DFT results

Task: estimate the DFT-HSE06 result for GaCuMg in I4mm (using the MgPdGa cell parameters).
Answer: density of states within about 0.2 eV of the Fermi energy 0.274 states/eV per atom and average v_F 10.59 10⁵ m/s

Q: What does SG4 give for Sn2InNi3 in P6/mmm ((0001) plane strained biaxially by -1.5%)?
A: The density of states within about 0.2 eV of the Fermi energy is 0.379 states/eV per atom, the strain energy is 6.834 meV per atom and the direction-averaged in-plane stress σ_ip (positive for tension) is -4.378 GPa.